Crystal & Symmetry & System & Method & Remark & Result \\
\hline
reaction MoCp(CO)2(NO)(g) + 2 O3(g) → Mo(s) + 3 CO2(g) + HCN(g) + 3 CO(g) + 2 H2(g) & - & - & ωB97M(2) with measured sublimation enthalpies & the same calculation in ωB97M-V missed its lab check & reaction enthalpy at 298 K -15.17 eV \\
RuAl & Pm-3m & randomly placed Cl atoms on Ru sites, 11.8 per 100 lattice sites, or 24% of the Ru sites, atoms at rest, averaged over directions & PBEsol + Kubo-Greenwood & not checked against measurements; the true value may be far higher, owing to localization; the lattice partly rebuilt itself on relaxing & ρ$_0$ 289 micro-ohm cm; specific residual resistivity of the defects ρ$_0$/c 25 μΩ cm per % of sites \\
gas-phase reaction Sn(NiPr2)4 → Sn(NHiPr)(NiPr2)3 + propene & - & - & transition-state theory on ωB97M(2)//PBE0-D3(BJ) & not checked against measurements & log10 k$_{uni}$ (s⁻¹) in the high-pressure limit at 200 °C -15.9; log10 k$_{uni}$ (s⁻¹) in the high-pressure limit at 300 °C -10.8; log10 k$_{uni}$ (s⁻¹) in the high-pressure limit at 400 °C -7.2 \\
Ti(cyclo[CCHCHCHCH])Cl3 adsorbed on Si-terminated C54-TiSi2(111) & - & - & optB88-vdW//rev-vdW-DF2 & the same calculation in rev-vdW-DF2 missed its lab check & formation energy taking Ti(s), CH$_4$(g), HCl(g) and H$_2$(g) as the reference states 0.30 eV \\